First-principles data

## IGZO (InGaZnO4) [No. 10], osmium substituting for gallium, Ga and Zn ordered in rows, charge +2, spin 1/2, about Cs symmetry, nucleus: O with 1 Os at 1.98 Å and 3 In at 2.25 to 2.28 Å, 1.98 Å from the atom with the most spin
r2SCAN on HSE06 geometries results
remark: in a test radical the isotropic part was over 25% off the all-electron value
isotropic ¹⁷O hyperfine coupling a: -7.62 MHz
axial ¹⁷O hyperfine coupling b (A∥ = a + 2b): -9.33 MHz

## cation-deficient rocksalt Al0.75Sc0.25N with 6.25% Zr and 2.08% compensating vacancies on the cation sublattice, stress-free, one quasi-random Al32Sc12Zr3N48 cell
DFT (LDA) results
remark: the same calculation in r2SCAN+rVV10 missed its lab check
energy relative to the wurtzite phase: 21.1 meV per formula unit

## Si44N62H26 supercell representing amorphous SiN:H with 20 at% H, reaction Si-N + H2 → Si-H + H-N of one molecule with one Si-N bond, at one 1.8 Å bond picked as typical, with the attacked Si bonded to 4 N, and the leaving N to 3 Si at angles of 113° and 140° to the bond, in the product
r2SCAN+rVV10 results
remark: the glass is a bond-switching model
Bader charge of the attacked Si: 2.98 e
Bader charge of the leaving N: -1.99 e
Bader charge of the molecule's attacking H: -0.65 e
Bader charge of the transferred H: 0.43 e

## germanium-I, complex formed by a substitutional sulfur impurity and an interstitial hydrogen atom, at the measured lattice, charge +1
DFT-r2SCAN results
remark: such values missed their lab check; one k-point can split like atoms by about 0.3 eV
initial-state Ge 2p binding-energy shift from the perfect crystal (one atom 2.6 Å from the defect's centre, the lower in value of 2 sorts there): -0.38 eV
initial-state Ge 2p binding-energy shift from the perfect crystal (mean over 3 atoms 2.6 Å from the defect's centre, the higher in value of 2 sorts there): 0.83 eV
initial-state Ge 2p binding-energy shift from the perfect crystal (mean over 3 atoms 4.0 Å from the defect's centre, the lower in value of 2 sorts there): 0.06 eV
initial-state Ge 2p binding-energy shift from the perfect crystal (mean over 4 atoms 4.0 Å from the defect's centre, the higher in value of 2 sorts there): 0.32 eV
initial-state Ge 2p binding-energy shift from the perfect crystal (mean over 3 atoms 4.2 Å from the defect's centre): 0.16 eV
initial-state Ge 2p binding-energy shift from the perfect crystal (mean over 3 atoms 4.8 Å from the defect's centre): 0.19 eV